First-principles data

Calculations on isopropoxodimethylaluminium adsorbed on a full inhibitor layer of acetic acid (bound by AcOH + OH* → C2H3O2* + H2O; 3.4 per nm²) on OH-terminated amorphous SiO2 (4.1 OH nm⁻²) (1.45 nm² supercell, gas pressure 10 Pa) with transition-state theory on HSE06-D3(BJ)//r2SCAN+rVV10 (remark: not checked against measurements; one patch of a glass that a learned potential made; the slab has a lower form; with estimated vibrations) yield a log10(θ) at adsorption-desorption equilibrium for the intact molecule, 250 °C, reactions ignored of -3.2.